Simulation summary

the titanium nickel arsenide TiNiAs in P6_3/mmc was studied in PET-OMat-S (machine-learned potential), where its volume equals 13.9 Å³ per atom. Within DD-r2SCANH, the cesium sodium indium bromide Cs2NaInBr6 in Fm-3m is found to have a calculated smallest direct gap of 4.639 eV. Pb3GeSe8 in P2/m was studied in HSEsol, where its calculated band gap equals 0.00 eV. Within AFQMC, AsCl2Br in P1 is found to have a cohesive energy of 2.447 eV/atom. Cu2ZnGeSe3Te in Cm was studied in DFT-r2SCAN, where its density equals 5.665 g/cm³, its mean distance to the nearest neighbour equals 2.429 Å, its lattice constant a equals 8.085 Å, its lattice constant b equals 8.019 Å, its lattice constant c equals 6.960 Å and its β of the conventional cell equals 125.1 °. Within DFT-HSE06, Ti2PtNiAl2 intermetallic in P-6m2 (remark: doubtful: it includes the strain energy of another functional's geometry) is found to have an energy of formation of -0.76 eV per atom. Within rVV10, the niobium telluride NbTe2 in R3m is found to have a lowest optical phonon at the zone centre (negative if imaginary) of 92.49 cm⁻¹. Within SCAN, Ti6RhTe2 in P-62m is found to have an energy of formation of -0.60 eV per atom. Zr8AlIn intermetallic in P4/m was studied in DFT-HSE06, where its energy of formation equals -0.18 eV per atom. WMoIrCo in Pmmm (-1.2% biaxial strain in the (001) plane) was studied in HISS, where its lowest optical phonon at the zone centre (negative if imaginary) equals 135.6 cm⁻¹. Within vdW-DF-C09, NbRuIrCo intermetallic in Pmmm is found to have a density of states within about 0.2 eV of the Fermi level of 0.844 states/eV per atom and a mean Fermi velocity of 4.119 10⁵ m/s. Within rVV10, the titanium zirconium sulfide TiZr2S6 in C2/m is found to have a volume of 22.0 Å³ per atom.